First-principles data

Nb₃N (Pnma), (001)-oriented surface
functional: DFT (r2SCAN)
surface energy: 2.72 J/m²

Ta₂HfC₃ (Immm), (010)-oriented surface
functional: the study of adsorption in BEEF-vdW (on RPBE's structures)
BEEF-vdW ensemble spread in ΔE_ads(CO): 0.13 eV